Simulation summary

At the PBEsol level, randomly placed Si vacancies in Ti5Si3 (P63/mcm) (6.2 per 100 lattice sites, or 17% of the Si sites, begun with parallel moments) (remark: relaxed without spin) shows a mean absolute local magnetic moment of 0.00 μ_B and a largest absolute magnetic moment on any atom of 0.16 μ_B.